Compound	Case	Theory	Remark	Result
amorphous SiO2 with 4.1 OH per nm²	reaction [C8H17O3P]H* + HfCl4 → [C8H17O3P]HfCl3* + HCl at a full inhibitor layer of octylphosphonic acid (bound by OctPO3H2 + OH* → PC8H18O3* + H2O; 4.1 per nm²), less one molecule per cell,, 1.45 nm² cell	rev-vdW-DF2//r2SCAN+rVV10	not checked against measurements; a higher saddle may lie on the way; from a constrained structure, not a true saddle; one patch of a glass that a learned potential made; the products lie above the transition state; the reference layer relaxed to a lower form; the slab has a lower form	transition-state energy (relative to the separated reactants) -0.14 eV
adsorbate-free amorphous HfO2	reaction [C6H5N]H* + Ru(EtCp)2 → [C6H5N]Ru(EtCp)* + EtCpH (Ru(EtCp)2 = bis(ethylcyclopentadienyl)ruthenium) at a full inhibitor layer of aniline (bound by aniline → C6H6N* + H*; 1.7 per nm²), 1.19 nm² cell	rev-vdW-DF2//r2SCAN+rVV10	not checked against measurements; one patch of a glass that a learned potential made	transition-state energy (relative to the separated reactants) 2.44 eV; reaction energy (from the separated reactants to the adsorbed products) 1.53 eV; reaction energy (from the separated reactants to the separated products) 2.05 eV
clean ruthenium (0001) surface	reaction Hf(NMe2)4 → Hf(NMe2)3* + NMe2* (Hf(NMe2)4 = tetrakis(dimethylamido)hafnium) at a full inhibitor layer of diethyl disulfide (bound by Et2S2 → 2 C2H5S*; 2.5 per nm²), 1.57 nm² cell	rev-vdW-DF2//r2SCAN+rVV10	not checked against measurements; the inhibitors move aside, over an unknown barrier	transition-state energy (relative to the separated reactants) 2.07 eV; activation barrier (from the adsorbed state) 2.66 eV; shift of the transition-state energy by the inhibitor (inhibited less uninhibited surface, each at its best site) 4.63 eV; reaction energy (from the separated reactants to the adsorbed products) 1.46 eV
clean tungsten (110) surface	reaction MoF6 → MoF5* + F* at a full inhibitor layer of butanethiol (bound by BuSH → C4H9S* + ½ H2; 6.1 per nm²), less one molecule per cell,, 1.48 nm² cell	r2SCAN+rVV10	not checked against measurements; an unconfirmed saddle; the inhibitors move aside, over an unknown barrier; the reference layer relaxed to a lower form	transition-state energy (relative to the separated reactants) -3.37 eV; activation barrier (from the adsorbed state) 0.27 eV; shift of the transition-state energy by the inhibitor (inhibited less uninhibited surface, each at its best site) -0.13 eV
bare TiN(100) slab	reaction [C4H10O3P]* + Mo(CO)6 → [C4H10O3P]Mo(CO)5* + CO at a full inhibitor layer of butylphosphonic acid (bound by BuPO3H2 → PC4H10O3* + ½ H2; 5.6 per nm²), less one molecule per cell,, 1.78 nm² cell	rev-vdW-DF2//r2SCAN+rVV10	not checked against measurements; from a constrained structure, not a true saddle	transition-state energy (relative to the separated reactants) 3.67 eV
clean copper (111) surface	reaction [C6H6N]* + SiH2(NEt2)2 → NEt2* + [C6H6N]SiH2(NEt2) (SiH2(NEt2)2 = bis(diethylamino)silane) at a full inhibitor layer of aniline (bound by aniline → C6H6N* + ½ H2; 5.4 per nm²), 1.48 nm² cell	r2SCAN+rVV10	not checked against measurements; a higher saddle may lie on the way; a surface atom is drawn up, over an unknown barrier; an unconfirmed saddle; the top may be a constrained point on the way into the layer	transition-state energy (relative to the separated reactants) 2.42 eV; activation barrier (from the adsorbed state) 2.95 eV